Calculated properties

r2SCAN run on Al/Cu(111) (fcc) with one Al adatom per cell, periodic surface cell of 89 Å² finished: mean Cu–Al bond distance across the interface between added atoms and substrate = 2.39 Å